U3O8 [Cmcm]; BEEF-vdW (remark: doubtful: it includes the strain energy of another functional's geometry); energy relative to the Cmmm structure 1.15 meV/atom